Simulation summary

A neutral W-on-S antisite in 2H-WS2 (P63/mmc) (24-atom cell) was studied in rev-vdW-DF2, where its net magnetic moment of the simulation cell (spin only) equals 1.998 μB and its maximum local spin moment equals 1.290 μB. A neutral H interstitial in spinel MgIn2O4 (Fd-3m) (28-atom cell) was studied in LAK (remark: doubtful), where its net magnetic moment of the simulation cell (spin only) equals 0.222 μB and its maximum local spin moment equals 0.028 μB. The neutral point defect Zrᵢ in ZrNCl (zirconium nitride chloride) (R3̄m) (24-atom cell) was studied in PBE+D3(BJ) (remark: doubtful: the moment doesn't fit the electron count, so bands are partly filled on this k-mesh), where its net magnetic moment of the simulation cell (spin only) equals 2.222 μB and its maximum local spin moment equals 1.029 μB. Within WC, the neutral point defect Hᵢ in MgO (magnesium oxide) (32-atom cell) is found to have a net magnetic moment of the simulation cell (spin only) of 1 μB and a maximum local spin moment of 0.405 μB. Within PW91, Cl substituting for S in WMoSTe3 (P3m1) (under +2.4% of biaxial strain in the (0001) plane (on the ordered crystal's own axes), 1 in 4) (remark: doubtful) is found to have a net magnetic moment of the simulation cell (spin only) of 0.250 μB and a maximum local spin moment of 0.114 μB. Hf substituting for Nb in ilmenite-type LiNbO3 (R-3) (1 in 8) was studied in PBE, where its net magnetic moment of the simulation cell (spin only) equals 1 μB and its maximum local spin moment equals 0.080 μB. The neutral point defect v_N (site 7 of 8) in SnGe₅N₈ (Pm) (28-atom cell) was studied in PBE (remark: doubtful), where its net magnetic moment of the simulation cell (spin only) equals 0.333 μB and its maximum local spin moment equals 0.105 μB. Within PBEsol, the point defect Co_Fe in LiLa₂FeO₆ (R3̄) (1 in 4) (remark: doubtful: two programs disagree under PBEsol) is found to have a net magnetic moment of the simulation cell (spin only) of 7 μB. The point defect Ge_P (next to 2 Cd and 2 Ta) in Cd₂GaTaP₄ (Pmm2) (1 in 16) was studied in PBE0 (remark: doubtful), where its net magnetic moment of the simulation cell (spin only) equals 1 μB. Within PBE, a vanadium substitutional on Zn in MgHgZn₂Te₄ (P4̄m2) (1 in 8) (remark: doubtful: the k-mesh, or the interpolation on it, may be too coarse) is found to have a net magnetic moment of the simulation cell (spin only) of 2.924 μB. The point defect Ta_Mo in WMoO₆ (P4cc) (1 in 4) was studied in optB88-vdW (remark: doubtful: the moment doesn't fit the electron count, so bands are partly filled on this k-mesh), where its net magnetic moment of the simulation cell (spin only) equals 0.511 μB and its maximum local spin moment equals 0.062 μB. The point defect N_O (site 4 of 4) in MgTa₂O₆ (magnesium tantalate) (Pmn2₁) (1 in 24) was studied in WC, where its net magnetic moment of the simulation cell (spin only) equals 1 μB and its maximum local spin moment equals 0.723 μB. A neutral Ca vacancy in CaLaAlO4 (I4mm) (35-atom cell) was studied in PBE+D3 (remark: doubtful), where its net magnetic moment of the simulation cell (spin only) equals 1.998 μB. The point defect Ga_Pb in scotlandite (lead sulfite) (1 in 6) was studied in PBEsol, where its net magnetic moment of the simulation cell (spin only) equals 1 μB. Within r2SCAN+rVV10, Ga substituting for Si in Mg2SiO4 (I41/amd) (1 in 4) is found to have a net magnetic moment of the simulation cell (spin only) of 1 μB and a maximum local spin moment of 0.146 μB. A neutral N vacancy (site 2 of 8) in Ge3Si3N8 (Cc) (28-atom cell) was studied in MS2, where its net magnetic moment of the simulation cell (spin only) equals 1 μB and its maximum local spin moment equals 0.209 μB. Within PBE, Bi substituting for Te in W2Se3Te (P3m1) (1 in 4) (remark: doubtful: the moment doesn't fit the electron count, so bands are partly filled on this k-mesh) is found to have a net magnetic moment of the simulation cell (spin only) of 0.723 μB and a maximum local spin moment of 0.132 μB. The point defect H_O (next to 1 Ti) in tetragonal lead titanate (16.7% H) was studied in revTPSS (remark: doubtful: the moment doesn't fit the electron count, so bands are partly filled on this k-mesh), where its net magnetic moment of the simulation cell (spin only) equals 0.749 μB and its maximum local spin moment equals 0.352 μB. Within HSE06, the neutral point defect v_Bi in Na₃BiSe₄ (I4̄3m) (32-atom cell) (remark: doubtful) is found to have a net magnetic moment of the simulation cell (spin only) of 0.498 μB and a maximum local spin moment of 0.048 μB. Within mBJ, Au substituting for Ni in half-Heusler ScNiSb (F-43m) (1 in 8) (remark: doubtful) is found to have a net magnetic moment of the simulation cell (spin only) of 0.001 μB and a maximum local spin moment of 0.000 μB. Within PBE, the point defect Cd_Li in LiMgVO₄ (Cmcm) (1 in 4) is found to have a net magnetic moment of the simulation cell (spin only) of 1 μB and a maximum local spin moment of 0.609 μB. Within r2SCAN+rVV10, the neutral point defect v_Ga (4-fold site) in InGaO₃ (Cm) (30-atom cell) is found to have a net magnetic moment of the simulation cell (spin only) of 3 μB and a maximum local spin moment of 0.679 μB. The point defect Bi_Te (site 1 of 2) in Mg₂STe (Cm) (12.5% Bi) was studied in HSE03 (remark: doubtful), where its net magnetic moment of the simulation cell (spin only) equals 0.021 μB and its maximum local spin moment equals 0.002 μB. Within HSE06, the neutral point defect v_Zn (site 3 of 4) in CdZn₂O₃ (P3m1) (48-atom cell) is found to have a net magnetic moment of the simulation cell (spin only) of 2 μB and a maximum local spin moment of 0.479 μB.